According to SevenNet-0 (machine-learned potential), Ca7La (P-6m2) (-3% biaxial strain in the (0001) plane) has a volume of 40.0 Å³/atom. At the PET-OMAD-S (machine-learned potential) level, MgAgAs-type TiPtGe (+2.4% uniaxial strain along [001]) (remark: without LO-TO splitting) shows a highest zone-center phonon of 245 cm-1. At the PBE level, HfZr2TiO8 (C222) (remark: doubtful: it includes the strain energy of another functional's geometry) shows a formation energy of -3.37 eV/atom. At the r2SCAN level, cubic perovskite YAlO3 shows a theoretical smallest direct gap of 4.024 eV. According to PBEsol, orthorhombic ZnHgSTe (Pmm2, No. 25) (+1.5% shear strain between [100] and [001]) has an energy relative to the unstrained cell of 0.496 meV/atom and a shear stress of 0.404 GPa. According to GW (G0W0 from PBE), tetragonal SnGeSi6 (P-42m, No. 111) (at 1 GPa) has a theoretical band gap of 0.53 eV. According to PBEsol, orthorhombic Pb2ZrTiO6 (Pmm2, No. 25) (+1.6% biaxial strain in the (001) plane) (remark: doubtful) has a hole mass (harmonic mean over directions) of 0.538 m_e. At the PBE level, hexagonal LaNiSnH2 (P6_3/mmc, No. 194) (+3% uniaxial strain along [0001]) shows a lattice constant a of 4.416 Å, a lattice constant c of 8.993 Å, a density of 6.960 g/cm³, a mean distance to the nearest neighbour of 1.997 Å, a shortest distance from H to its first shell of neighbours of 1.603 Å and a longest distance from H to its first shell of neighbours of 1.603 Å. At the PBE level, cubic MnZn (Pm-3m, No. 221) (+2% biaxial strain in the (110) plane, other dimensions held) shows a magnetic moment of 1.42 μB/atom. According to PBE, a sheet of Ge2SSe has a lattice constant a of 3.841 Å, a mean distance to the nearest neighbour of 2.468 Å, a height between the outermost atoms of 2.498 Å, a shortest distance from S to its first shell of neighbours of 2.400 Å and a longest distance from S to its first shell of neighbours of 2.520 Å. At the revPBE+D3 level, orthorhombic Cd3ZnTe2Se2 (Cmm2, No. 35) shows a theoretical band gap of 0.80 eV. According to PBE+D3(BJ), Mo2SSe3 (P-3m1) (P-3m1 order with 20% unlike pairs) has a volume of 19.1 Å³/atom.